First-principles data

With DFT (PBEsol), we obtain for TiTa2Mn (space group P4/mmm) an elastic Debye temperature of 336.1 K.
With HISS+SOC, we obtain for Rb2TlI3 (space group Immm) an elastic Debye temperature of 103.5 K.
With DFT (PBEsol), we obtain for BaTeF6 (space group C2/m) an elastic Debye temperature of 215.1 K.
Calculations on MgSr2Zn (space group P4/mmm) with DFT (PBEsol) yield an elastic Debye temperature of 222.7 K.
Calculations on LaNiZnGa (space group R3m) with DFT (PBEsol) yield an elastic Debye temperature of 246.2 K.
With DFT (PBEsol), we obtain for Lu2Ge2O7 (space group C2/m) an elastic Debye temperature of 386.5 K.
Calculations on CsTl2InCl6 (space group R3) with DFT-LDA yield an elastic Debye temperature of 83.91 K.
With DFT (PBEsol), we obtain for GeZr2C3 (space group P3m1) an elastic Debye temperature of 391.8 K.
Calculations on NbVW2 (space group F-43m) with DFT (PBEsol) yield an elastic Debye temperature of 313.1 K.
With PET-MAD-S 1.6 (machine-learned potential), we obtain for Zn2ZrTiN4 (space group P2/m) an elastic Debye temperature of 561.0 K.
With HSE06 hybrid DFT, we obtain for Sc2InN (space group R-3m) an elastic Debye temperature of 486.9 K.
Calculations on CdSiPBi (space group I212121) with DFT-LDA yield an elastic Debye temperature of 228.2 K.
Calculations on TaNbSb2O10 (space group Amm2) with DFT (PBEsol) yield an elastic Debye temperature of 301.8 K.
Calculations on MnIrTe (space group F-43m) with r2SCAN meta-GGA yield an elastic Debye temperature of 215.6 K.
With DFT (PBEsol), we obtain for Hf2PdIn (space group P4/mmm) an elastic Debye temperature of 244.9 K.
Calculations on Ga4P2AsSb (space group Pmm2) with DFT (PBEsol) yield an elastic Debye temperature of 346.5 K.
With DFT (PBEsol), we obtain for Li6NCl3 (space group P-3m1) an elastic Debye temperature of 517.1 K.
Calculations on LuAg2GaS4 (space group I-4) with HSE12s yield an elastic Debye temperature of 197.3 K.
With DFT (PBEsol), we obtain for Be4Zn2S3Se3 (space group P3m1) an elastic Debye temperature of 429.0 K.
Calculations on Cr5W (space group C2/m) with DFT (PBEsol) yield an elastic Debye temperature of 514.6 K.
Calculations on Zn7Se6Te (space group R3m) with DFT (PBEsol) yield an elastic Debye temperature of 265.0 K.
Calculations on Sr2Nb2O7 (space group C2/m) with DFT (PBEsol) yield an elastic Debye temperature of 310.1 K.
Calculations on Be2SeTe (space group I-42d) with DFT (PBEsol) yield an elastic Debye temperature of 382.3 K.
Calculations on Ba2HgO2Br2 (space group C2/m) with DFT (PBEsol) yield an elastic Debye temperature of 179.4 K.
With HSE06 hybrid DFT, we obtain for TiMoPtAl3 (space group Amm2) an elastic Debye temperature of 446.4 K.
With DFT (PBEsol), we obtain for Ba5SeS3Te (space group Cm) an elastic Debye temperature of 223.5 K.
With DFT (PBEsol), we obtain for RbBeSb (space group P-6m2) an elastic Debye temperature of 255.0 K.
With DFT (PBEsol), we obtain for Au2CdI4 (space group P-42m) an elastic Debye temperature of 97.44 K.
Calculations on Ag2Se (space group Cmcm) with DFT (PBEsol) yield an elastic Debye temperature of 136.0 K. When Ag2Se (P212121) is measured, the Debye temperature is 141 K (298 K).
Calculations on Mg2BeO3 (space group Cc) with DFT (PBEsol) yield an elastic Debye temperature of 697.0 K.
With DFT (PBEsol), we obtain for TiZn2Si (space group P4/mmm) an elastic Debye temperature of 498.7 K.
With DFT (PBEsol), we obtain for In5N4As (space group I-4m2) an elastic Debye temperature of 285.2 K.